First-principles data

TiSc2N3 [I4/mmm] was studied in isotropic Eliashberg theory in r2SCAN, where its r2SCAN superconducting transition temperature from isotropic Eliashberg theory equals 1.3 K.